DFT results

crystal	space group	functional	result
LiNaRb2Te2	Ibam, No. 72	r2SCAN+rVV10 shifted to the HSE06 gap	refractive index for 589 nm light polarised parallel to the a-axis 2.18; n (E ∥ b, λ = 589 nm) 2.19; nc(589 nm) 2.18
FGeSr	R-3m, No. 166	r2SCAN shifted to the HSE06 gap	index of refraction at 589 nm for light polarized perpendicular to the c-axis 3.75; nc(589 nm) 2.92
Cu2Li2S4Zr	C2/m, No. 12	r2SCAN shifted to the HSE06 gap	n (λ = 589 nm, E nearly ⊥ ab) 2.81; n (E ∥ b, λ = 589 nm) 3.11; refractive index n at 6° from [100] (λ = 589 nm) 3.58
F3Mn2O	Pnma, No. 62	r2SCAN+U shifted to the HSE06 gap	refractive index for 589 nm light polarised parallel to the a-axis 1.81; n (E ∥ b, λ = 589 nm) 2.06; nc(589 nm) 1.63